DFT results

When a carbon-for-oxygen substitution next to a hafnium-for-aluminum substitution in α-aluminum oxide (charge 0, C1 symmetry, local vibrational mode: the only one) is calculated with HSE06 at r²SCAN's lattice (remark: its lab check passed, but had no case like this), the harmonic wavenumber is 949 cm-1. When the band of the Si-O stretch of OH bonded to Si (mixed with the symmetric Si-O stretch of OH bonded to Si; motion of the slab's own bonds; the 3rd highest in wavenumber of 3 such; one mode per cell) at the reacting site after the step O-H* + SiMe3Cl → O-SiMe3* + HCl on a-SiO2 (4.1 OH/nm²) (slab model with a cell area of 1.5 nm²) is calculated with r²SCAN+rVV10 (remark: such values missed their lab check in r2SCAN+rVV10; one small patch, and a learned potential made the glass; the product may have lower forms), the harmonic wavenumber is 945 cm-1. When the band of the bend of CH bonded to two C and two Mo (mixed with the C-C stretch of CH bonded to two C and two Mo; the 3rd highest in wavenumber of 7 such; 2 modes per cell) at the reacting site after the step RuCp2 → Ru(C5H5)* + C5H5* on bare Mo(110) (1.1 nm² cell) is calculated with DFT (PBEsol) (remark: such values missed their lab check in r2SCAN+rVV10; the product may have lower forms), the harmonic wavenumber (intensity-weighted mean) is 1190 cm-1. We ran r2SCAN meta-GGA on a carbon-for-oxygen substitution in HZO in Pc (polar orthorhombic phase, Hf and Zr in alternate (001) planes, charge +3, at a 4-fold site of O, C1 symmetry, local vibrational mode: the 2nd highest of 2, an asymmetric O-C-O stretch) (remark: its lab check passed, but had no case like this) and found that its harmonic wavenumber is 990 cm-1 and its harmonic wavenumber (¹³C in place of ¹²C at the defect's C) is 964 cm-1. When a loss peak (mostly the O-H stretch of OH bonded to two Zn) in the infrared difference spectrum (after less before, reacting groups only, field normal to the surface, 20 cm-1 line width) of the step O-H* + TiCl4 → O-TiCl3* + HCl on amorphous InGaZnO4 with 6.9 OH per nm² (1.2 nm² cell) is calculated with r²SCAN+rVV10 (remark: such values missed their lab check in r2SCAN+rVV10; one small patch, and a learned potential made the glass; the product may have lower forms), the harmonic wavenumber is 3764 cm-1. When the band of the bend of CH bonded to two C and Ru (mixed with the C-C stretch of CH bonded to two C and Ru; C-C stretch of CH bonded to two C; the 4th highest in wavenumber of 6 such; 2 modes per cell) at the reacting site before the step C5H5* + H* → CpH (earlier: CpH dissociates at a bond to H) on pristine Ru(0001) (slab model with a cell area of 1.0 nm²) is calculated with DFT (PBEsol) (remark: such values missed their lab check in r2SCAN+rVV10), the harmonic wavenumber (intensity-weighted mean) is 926 cm-1. When C on As's site next to O on As's site in zinc-blende AlAs in F-43m (charge 0, Cs symmetry, local vibrational mode: the 9th highest of 12 found about its light atoms, mostly of atoms other than the defect's C and O, in a phonon gap) is calculated with r2SCAN meta-GGA (remark: its lab check passed, but had no case like this; further local modes may be missing), the harmonic wavenumber is 258 cm-1 and the harmonic wavenumber (¹³C in place of ¹²C at the defect's C) is 257 cm-1. We ran r²SCAN+rVV10 on the band of the antisymmetric Al-O stretch of O bonded to three Al (mixed with the Al-O stretch of O bonded to Al and Mo; the higher in wavenumber of 2 such; one mode per cell) at the reacting site after the step MoO2Cl2 → MoOCl2* + O* on bare Al(111) (1.1 nm² cell) (remark: such values missed their lab check in r2SCAN+rVV10; the product may have lower forms) and found that its harmonic wavenumber is 626 cm-1. We ran rev-vdW-DF2 on the band of the Si-H stretch of SiH bonded to three Rh (one mode per cell) at the reacting site before the step SiH3* → SiH2* + H* (earlier: SiH4 dissociates at its bond to H) on pristine Rh(111) (slab model with a cell area of 1.0 nm²) (remark: such values missed their lab check in r2SCAN+rVV10; two H had left the Si atom beforehand, which the equation doesn't show) and found that its harmonic wavenumber is 2095 cm-1. We ran PBEsol at r²SCAN's lattice on interstitial hydrogen next to interstitial hydrogen in sphalerite (zinc sulphide) (charge 0, D2d symmetry, local vibrational mode: the 2nd highest of 4, mainly a rattling of the whole H2 molecule, 2-fold degenerate) and found that its harmonic wavenumber (64-site cell, one k-point) is 737 cm-1. We ran HSE06 at r²SCAN's lattice on Li on Ga's site next to Mn on Ga's site in wurtzite GaN in P63mc (charge 0, Cs symmetry, local vibrational mode: the highest of 7, mostly of atoms other than the defect's Li) and found that its harmonic wavenumber is 798 cm-1. When a nitrogen-for-selenium substitution next to a nitrogen-for-selenium substitution in 2H-tungsten diselenide (2H polytype, at the measured lattice, charge 0, Cs symmetry, local vibrational mode: the highest of 8, shared by the defect's N and N) is calculated with r2SCAN meta-GGA, the harmonic wavenumber is 606 cm-1 and the harmonic wavenumber (¹⁵N in place of ¹⁴N at both of the defect's N) is 586 cm-1. When the band of the symmetric Ru-C stretch of CH bonded to two C and Ru (one mode per cell) at the reacting site after the step O-H* + RuCp2 → O-Ru(C5H5)* + CpH on hydroxylated (-111) face of monoclinic-phase HfO2 with singly coordinated OH at 2.3 nm⁻² and bridging OH at 2.3 nm⁻² (slab model with a cell area of 1.3 nm²) is calculated with DFT (PBEsol) (remark: such values missed their lab check in r2SCAN+rVV10; the product may have lower forms), the harmonic wavenumber is 404 cm-1. When a nitrogen-for-oxygen substitution next to a silicon-for-yttrium substitution in bixbyite yttria (charge +2, C1 symmetry, local vibrational mode: the 2nd highest of 5) is calculated with PBEsol at r²SCAN's lattice (remark: its lab check passed, but had no case like this), the harmonic wavenumber is 785 cm-1. We ran DFT (PBEsol) on the band of the Si-O stretch of O bonded to Mo and Si (one mode per cell) at the reacting site after the step MoO2Cl2 → MoO2Cl* + Cl* on bare Si(100), with buckled dimers (p(2×2)) (1.2 nm² cell) (remark: the product may have lower forms) and found that its harmonic wavenumber is 748 cm-1. When C on O's site next to Ca on Zr's site in monoclinic ZrO2 in P21/c (charge +4, at a 3-fold site of O, C1 symmetry, local vibrational mode: the 4th highest of 4) is calculated with r2SCAN meta-GGA (remark: its lab check passed, but had no case like this; may lie within the host's longitudinal optical band), the harmonic wavenumber is 834 cm-1. When a copper-for-zinc substitution next to a silicon-for-zinc substitution in zincite (zinc oxide) (charge +2, C1 symmetry, local vibrational mode: the 3rd highest of 4, mainly a stretch of O-Si) is calculated with HSE06 at r²SCAN's lattice (remark: its lab check passed, but had no case like this), the harmonic wavenumber is 826 cm-1. When the band of the symmetric N-C stretch of CH3 bonded to N (one mode per cell) at the reacting site after the step SiMe3(NMe2) → SiMe3* + NMe2* on pristine Cu(111) (slab model with a cell area of 0.9 nm²) is calculated with rev-vdW-DF2 (remark: such values missed their lab check in r2SCAN+rVV10; the product may have lower forms), the harmonic wavenumber is 898 cm-1. We ran r²SCAN+rVV10 on the band of the Si-H stretch of SiH bonded to three Si (one mode per cell) at the reacting site before the step Cl* + H* → HCl(g) (at the two atoms of one dimer (Si-Cl and Si-H)) on otherwise clean Si0.75Ge0.25(001)-2×1 (2.4 nm² cell) and found that its harmonic wavenumber is 2174 cm-1, its anharmonic wavenumber (Morse estimate) is 2094 cm-1 and its harmonic wavenumber with D in place of H is 1564 cm-1. When a boron-for-magnesium substitution next to a titanium-for-magnesium substitution in rock-salt magnesium oxide (charge +1, C1 symmetry, local vibrational mode: the highest of 4, mainly a stretch of O-B) is calculated with HSE06 at r²SCAN's lattice (remark: its lab check passed, but had no case like this), the harmonic wavenumber is 1205 cm-1. We ran rev-vdW-DF2 on the band of the bend of CH bonded to two C and three W (mixed with the skeletal bend at CH bonded to two C and three W; bend of CH bonded to two C and two W; the 3rd highest in wavenumber of 3 such; one mode per cell) at the reacting site after the step RuCp2 → Ru(C5H5)* + C5H5* on pristine W(110) (slab model with a cell area of 1.1 nm²) (remark: such values missed their lab check in r2SCAN+rVV10; the product may have lower forms) and found that its harmonic wavenumber is 727 cm-1. We ran r2SCAN meta-GGA on a boron-for-silicon substitution next to a magnesium-for-silicon substitution in 4H-silicon carbide (4H polytype, charge -1, C1 symmetry, local vibrational mode: the 2nd highest of 3, in a phonon gap) (remark: its lab check passed, but had no case like this; the ground state's spin is unsure) and found that its harmonic wavenumber is 672 cm-1 and its harmonic wavenumber (¹⁰B in place of ¹¹B at the defect's B) is 677 cm-1. We ran PBEsol at r²SCAN's lattice on a tin-for-indium substitution next to interstitial hydrogen in zinc-blende indium phosphide (charge 0, C3v symmetry, local vibrational mode: the highest of 4, mainly a stretch of P-H) and found that its harmonic wavenumber (64-site cell, one k-point) is 2051 cm-1. When the band of the antisymmetric deformation of CH3 bonded to N (mixed with the umbrella of CH3 bonded to N; 16 modes per cell) at the reacting site after the step Hf(NMe2)4 → Hf(NMe2)3* + NMe2* on bare Ge(100), with buckled dimers (p(2×2)) (1.3 nm² cell) is calculated with DFT (PBEsol) (remark: another conformer than in r2SCAN+rVV10; the product may have lower forms), the harmonic wavenumber (intensity-weighted mean) is 1394 cm-1. We ran HSE06 at r²SCAN's lattice on N on O's site next to Ti on In's site in bixbyite In2O3 in Ia-3 (charge +3, C1 symmetry, local vibrational mode: the 2nd highest of 2 found about its light atoms, mainly a stretch of Ti-N) (remark: its lab check passed, but had no case like this; may lie within the host's longitudinal optical band) and found that its harmonic wavenumber is 648 cm-1. When the band of the twist of CH2 bonded to C and Ir (mixed with the twist of CH2 bonded to two C; wag of CH2 bonded to C and Ir; one mode per cell) at the reacting site after the step Ru(EtCp)2 → C14H17Ru* + H* (Ru(EtCp)2 dissociates at a C-H bond of an ethyl's CH3) on Ir(111) surface with a (2×2) overlayer of O in fcc hollows at 0.25 ML coverage (slab model with a cell area of 1.0 nm²) is calculated with DFT (PBEsol) (remark: such values missed their lab check in r2SCAN+rVV10; the product may have lower forms), the harmonic wavenumber is 1054 cm-1. We ran DFT (PBEsol) on the band of the antisymmetric Si-N stretch of N bonded to Hf and two Si (one mode per cell) at the reacting site after the step N-H* + HfCl4 → N-HfCl3* + HCl on NH2/NH-terminated β-Si3N4(0001) (6.0 NH2 nm⁻², 6.0 NH nm⁻²) (slab model with a cell area of 1.5 nm²) (remark: such values missed their lab check in r2SCAN+rVV10; the product may have lower forms) and found that its harmonic wavenumber is 1031 cm-1. When the band of the O-H stretch of hydrogen-bonded OH bonded to two La and Mo (one mode per cell) at the reacting site after the step O-H* + MoO2Cl2 → O-MoO2Cl* + HCl on hydroxylated (0001) face of La2O3 in the hexagonal phase with an areal density of 10.0 OH per nm² (slab model with a cell area of 1.2 nm²) is calculated with DFT (PBEsol) (remark: such values missed their lab check in r2SCAN+rVV10; one of several forms of this termination; the product may have lower forms), the harmonic wavenumber is 3227 cm-1.